compound	case	theory	remark	result
pristine ruthenium (0001) substrate	Cl atom (bonded to Ta) of intact adsorbed TaCl5, at a coverage of 0.99/nm²	PBEsol ΔSCF on r²SCAN+rVV10 geometries	not checked against measurements; a charge-transfer final state, so the main line may lie higher	Cl 2p3/2 binding energy plus the adsorbate-free surface's work function, minus the 2p3/2 binding energy of Cl bonded to Ta in gaseous TaCl5 at 2.27 Å from its heavy neighbor -3.23 eV
am-SiO2 with a surface concentration of 4.1 Si-CH3 moieties per nm²	Cl atom (in Cl3Hf; bonded to Hf; one of 3 alike) of reacted HfCl4 (split into Cl3Hf (on O) and Cl (on Si)), at a coverage of 0.69/nm²	PBEsol ΔSCF on r²SCAN+rVV10 geometries	not checked against measurements; one small patch, and a learned potential made the glass; other products may be lower	Cl 2p3/2 core-level shift with respect to Hf-bound Cl in gaseous HfCl4 -1.44 eV